Calculated properties

formula, case, theory, remark, result
amorphous TiO2 (4.1 OH per nm²) after chemisorption of MoO2(acac)2 as O-MoO2(acac)* at O-H* sites with release of acetylacetone (Hacac), "reaction MoO2(acac)* + H2 → MoHO(OH)(acac)*, cell footprint 1.46 nm²", ωB97M-V//r²SCAN+rVV10, not checked against measurements; one patch of a glass that a learned potential made; the precursor's own reaction is doubtful, "activation barrier from the adsorbed state 2.20 eV; transition-state energy referenced to the reactants at infinite separation 2.06 eV; energy of the adsorbed products relative to the separated reactants, with surface annealing 0.71 eV"
bare tungsten(110), "reaction HfCp2Me2 → Hf(C5H5)2Me* + Me* (HfCp2Me2 = bis(cyclopentadienyl)dimethylhafnium) at a full inhibitor layer of aniline (bound by aniline → C6H6N* + ½ H2; 2.7 per nm²), less one molecule per cell,, cell footprint 1.48 nm²", r²SCAN+rVV10, not checked against measurements, E(adsorbed products) − E(separated reactants) -0.87 eV
bare ruthenium(10-10), "reaction RuO4 → RuO3* + O*, 10 Pa gas pressure, 0.92 nm² cell", transition-state theory on r²SCAN+rVV10, "this method missed its lab check on sticking probabilities; a bond of the adsorbed molecule is much longer than in the gas; a higher saddle may lie on the way; other bonds change too; r2SCAN+rVV10's magnetism here may be an artefact; the product can fall back, so it assumes a further step that takes 1 s", "common logarithm of the net per-site reaction rate in s⁻¹ at 150 °C, competition from other reactions ignored -2.9; common logarithm of the net per-site reaction rate in s⁻¹ at 250 °C, competition from other reactions ignored -2.3; common logarithm of the net per-site reaction rate in s⁻¹ at 350 °C, competition from other reactions ignored -1.9; common logarithm of the net per-site reaction rate in s⁻¹ at 450 °C, competition from other reactions ignored -1.6"
"TiN (100), bare", "MoCl5 adsorbed on a full inhibitor layer of 1,3-diisopropylimidazol-2-ylidene (bound by IiPr → C9H15N2* + ½ H2; 1.7 per nm²), less one molecule per cell,, 10 Pa gas pressure, 1.78 nm² cell", transition-state theory on rev-vdW-DF2//r²SCAN+rVV10, not checked against measurements; its electronic state is in doubt; with estimated vibrations, "log10 of the equilibrium fractional coverage by the intact molecule at 400 °C, ignoring reactions 0.0"
amorphous WO3 with 4.1 OH/nm² (model of the native oxide on W), "reaction O-H* + MoCl5 → O-MoCl4* + HCl at a full inhibitor layer of trimethoxy(propyl)silane (bound by Si(nPr)(OMe)3 + H* → SiC5H13O2* + CH4O; 2.0 per nm²), 10 Pa gas pressure, 1.46 nm² cell", transition-state theory on r²SCAN+rVV10, "not checked against measurements; a surface atom is drawn up, over an unknown barrier; one patch of a glass that a learned potential made; with estimated vibrations", Arrhenius activation energy for desorption of the gaseous product at 400 °C 0.58 eV; log10 of the product desorption prefactor in s⁻¹ (400 °C) 14.7; log10 of the rate coefficient for desorption of the gaseous product in s⁻¹ at 400 °C 10.3
"bare NiSi(010) surface, indexed in Pnma with b as the shortest axis", "reaction RuCp2 → C10H9Ru* + H* (by C-H scission; RuCp2 = bis(cyclopentadienyl)ruthenium), cell footprint 1.13 nm²", optB88-vdW//r²SCAN+rVV10, r2SCAN+rVV10 missed its lab check on barriers; a higher saddle may lie on the way; crowded by its periodic images; the slab has a lower form, transition-state energy referenced to the reactants at infinite separation -0.54 eV
a-HfO2 (6.7 OH/nm²), "reaction [C2H3O2]* + HfCpCl3 → Cl* + [C2H3O2]Hf(C5H5)Cl2* (HfCpCl3 = trichloro(cyclopentadienyl)hafnium) at a full inhibitor layer of acetic acid (bound by AcOH + OH* → C2H3O2* + H2O; 6.7 per nm²), less one molecule per cell,, 10 Pa gas pressure, 1.19 nm² cell", transition-state theory on rev-vdW-DF2//r²SCAN+rVV10, "not checked against measurements; an unconfirmed saddle; one patch of a glass that a learned potential made; other bonds change too; the product can fall back, so it assumes a further step that takes 1 s; with estimated vibrations", "common logarithm of the net per-site reaction rate in s⁻¹ at 150 °C, competition from other reactions ignored -13.6; common logarithm of the net per-site reaction rate in s⁻¹ at 250 °C, competition from other reactions ignored -13.9; common logarithm of the net per-site reaction rate in s⁻¹ at 350 °C, competition from other reactions ignored -14.0"
"model ruthenium native oxide, disordered RuO2 on Ru(0001), OH density 3.8 per nm²", "reaction O-H* + Hf(NMe2)4 → O-Hf(NMe2)3* + HNMe2 (Hf(NMe2)4 = tetrakis(dimethylamido)hafnium) at a full inhibitor layer of 3-hexyne (bound by hexyne → C6H10*; 0.6 per nm²), cell footprint 1.57 nm²", rev-vdW-DF2//r²SCAN+rVV10, not checked against measurements; its electronic state is in doubt; one patch of a glass that a learned potential made, E(adsorbed products) − E(separated reactants) -2.82 eV
"hydroxylated monoclinic ZrO2(-111), with 4.5 bridging OH per nm², carrying the product of O-H* + Mo(MeCp)(CO)2(NO) → O-Mo(CO)2(NO)* + MeCpH", "reaction Mo(CO)2(NO)* + H2 → Mo(CO)(NO)(H2)* + CO (with further changes of bonds, with the co-reactant's H-H bond parted), cell footprint 1.33 nm²", r²SCAN+rVV10, not checked against measurements; other bonds change too; the reference surface relaxed to a lower form, ΔE_r for non-interacting reactants going to non-interacting products 1.12 eV; ΔE_des (gaseous product) 0.28 eV
amorphous Al2O3 with 7.2 F per nm², "MoCl5 adsorbed, 1.11 nm² cell, gas at 10 Pa", transition-state theory on HSE06-D3(BJ)//r²SCAN+rVV10, not checked against measurements; includes a rearrangement of the surface; one patch of a glass that a learned potential made; the adsorbed molecule has a nearly broken bond; the slab has a lower form, "log10 of the equilibrium fractional coverage by the intact molecule at 250 °C, ignoring reactions 0.0"
a-InGaZnO4 (6.9 OH/nm²), "reaction RuCp2 → Ru(C5H5)* + C5H5* (RuCp2 = bis(cyclopentadienyl)ruthenium), cell footprint 1.16 nm²", r²SCAN+rVV10, this method missed its lab check on barriers; one patch of a glass that a learned potential made; other bonds change too; the saddle may be that of another motion; the slab has a lower form, activation barrier from the adsorbed state 2.52 eV; transition-state energy referenced to the reactants at infinite separation 1.50 eV
"bare cubic TaN(100), distorted", "reaction Hf(NEtMe)4 → C12H31HfN4* + H* (by C-H scission, with the H going to the surface's N; Hf(NEtMe)4 = tetrakis(ethylmethylamido)hafnium), 10 Pa gas pressure, 1.54 nm² cell", transition-state theory on optB88-vdW//r²SCAN+rVV10, r2SCAN+rVV10 missed its lab check on sticking probabilities; a structure isn't fully relaxed; its electronic state is in doubt; the ideal slab's distortion is peculiar to this cell; with estimated vibrations, "common logarithm of the net per-site reaction rate in s⁻¹ at 150 °C, competition from other reactions ignored 1.4; common logarithm of the net per-site reaction rate in s⁻¹ at 250 °C, competition from other reactions ignored 3.4; common logarithm of the net per-site reaction rate in s⁻¹ at 350 °C, competition from other reactions ignored 3.9; common logarithm of the net per-site reaction rate in s⁻¹ at 450 °C, competition from other reactions ignored 3.9"
bare Cu(111), "reaction MoO2(acac)2 → C10H13MoO6* + H* (by C-H scission; MoO2(acac)2 = bis(acetylacetonato)dioxomolybdenum), 1.48 nm² cell", rev-vdW-DF2//r²SCAN+rVV10, "r2SCAN+rVV10 missed its lab check on barriers; from a constrained structure, not a true saddle", activation barrier from the adsorbed state 0.93 eV; transition-state energy referenced to the reactants at infinite separation -0.44 eV
a-SiO2 (4.1 OH/nm²), "reaction CCTBA → Co2(CO)5(C6H10)* + CO (CCTBA = dicobalt hexacarbonyl tert-butylacetylene) at a full inhibitor layer of (dimethylamino)trimethylsilane (bound by SiMe3(NMe2) + H* → SiC3H9* + C2H7N; 2.8 per nm²), less one molecule per cell,, 10 Pa gas pressure, 1.45 nm² cell", transition-state theory on ωB97M-V//r²SCAN+rVV10, "not checked against measurements; from a constrained structure, not a true saddle; its electronic state is in doubt; one patch of a glass that a learned potential made; the slab has a lower form; with estimated vibrations", "common logarithm of the net per-site reaction rate in s⁻¹ at 150 °C, competition from other reactions ignored -6.1; common logarithm of the net per-site reaction rate in s⁻¹ at 250 °C, competition from other reactions ignored -5.1; common logarithm of the net per-site reaction rate in s⁻¹ at 350 °C, competition from other reactions ignored -4.3"
"β-Si3N4(0001) with 6.0 OH and 6.0 NH per nm², carrying the product of O-H* + Mo(NMe2)4 → O-Mo(NMe2)3* + HNMe2", "reaction Mo(NMe2)3* + H2 → MoH(NMe2)2* + HNMe2, 1.50 nm² cell, gas at 10 Pa", transition-state theory on optB88-vdW//r²SCAN+rVV10, not checked against measurements; the precursor's own reaction is doubtful; the slab has a lower form, log10 of the backward rate constant (s⁻¹) at 250 °C 7.8; log10 of the reactive uptake coefficient at 250 °C -14.3
bare platinum(111), "reaction Ru(tmm)(CO)3 → Ru(tmm)(CO)2* + CO* (Ru(tmm)(CO)3 = tricarbonyl(trimethylenemethane)ruthenium) at a full inhibitor layer of butylphosphonic acid (bound by BuPO3H2 → PC4H10O3* + ½ H2; 4.8 per nm²), 10 Pa gas pressure, 1.67 nm² cell", transition-state theory on optB88-vdW//r²SCAN+rVV10, "not checked against measurements; from a constrained structure, not a true saddle; the inhibitors move aside, over an unknown barrier; with estimated vibrations", "log k (base 10, k in s⁻¹) for the surface reaction from the adsorbed state at 250 °C -21.2"